{"compound": "SnTbO3Cl", "space_group": "C2/m, no. 12", "method": "r2SCANh, of the electrons alone, at long wavelengths", "birefringence": 0.039, "refractive index": 1.873}
{"compound": "InS (indium(II) sulfide)", "space_group": "I4/mmm, no. 139", "method": "r2SCAN, of the electrons alone, at long wavelengths", "birefringence": 0.277, "refractive index": 3.358}
{"compound": "alpha-Fe2O3", "space_group": "R-3c", "method": "HSE06, on the structure from r2SCAN+U, of the electrons alone, at long wavelengths", "birefringence": 0.112, "refractive index": 2.469, "experimental value": "size of the birefringence 0.28 (hematite, at 589 nm, uniaxial negative), refractive index 3.22 (hematite, at 589 nm)"}
{"compound": "BaMgF4 (barium magnesium tetrafluoride)", "space_group": "Cmc21, no. 36", "method": "r2SCAN, of the electrons alone, at long wavelengths", "birefringence": 0.028, "refractive index": 1.492, "experimental value": "refractive index 1.4674 (single crystal, greatest principal value)"}
{"compound": "trirutile-type lithium hexafluorogermanate", "method": "r2SCAN0, of the electrons alone, at long wavelengths", "birefringence": 0.011, "refractive index": 1.406}
{"compound": "β-Li3PO4", "space_group": "Pmn21", "method": "r2SCAN, of the electrons alone, at long wavelengths", "birefringence": 0.013, "refractive index": 1.562, "experimental value": "refractive index 1.55 (lithiophosphate, at 589 nm, least principal value)"}
{"compound": "Bi2O5Te", "space_group": "Aem2, no. 39", "method": "r2SCANh, of the electrons alone, at long wavelengths", "birefringence": 0.069, "refractive index": 2.178, "experimental value": "refractive index 2.35 (smirnite, at 589 nm, least principal value)"}
{"compound": "wolframite-type scandium orthotantalate", "method": "r2SCAN, of the electrons alone, at long wavelengths", "birefringence": 0.098, "refractive index": 2.160}
{"compound": "monoclinic Li2ZrO3", "space_group": "C2/c", "method": "PBE0, of the electrons alone, at long wavelengths", "birefringence": 0.125, "refractive index": 1.915}
{"compound": "SnTi2CaO6", "space_group": "Amm2, no. 38", "method": "r2SCANh, of the electrons alone, at long wavelengths", "birefringence": 0.056, "refractive index": 2.184}
{"compound": "In2Mo3O12", "space_group": "Pbcn", "method": "HSE06, of the electrons alone, at long wavelengths", "birefringence": 0.021, "refractive index": 1.675}
{"compound": "Ga2SeS", "space_group": "Pnma, no. 62", "method": "r2SCAN, of the electrons alone, at long wavelengths", "birefringence": 0.336, "refractive index": 2.504}
{"compound": "Na3GeTe3", "space_group": "P21/c, no. 14", "method": "r2SCANh, of the electrons alone, at long wavelengths", "birefringence": 0.089, "refractive index": 2.327}
{"compound": "Hg3Cs2I8", "space_group": "Cm, no. 8", "method": "r2SCAN, of the electrons alone, at long wavelengths", "birefringence": 0.068, "refractive index": 2.059}
{"compound": "ScInSe2", "space_group": "R-3m", "method": "r2SCAN, of the electrons alone, at long wavelengths", "birefringence": 0.335, "refractive index": 3.283}
{"compound": "GaCsS2-mC16", "space_group": "C2/c, no. 15", "method": "r2SCAN, of the electrons alone, at long wavelengths", "birefringence": 0.227, "refractive index": 1.878}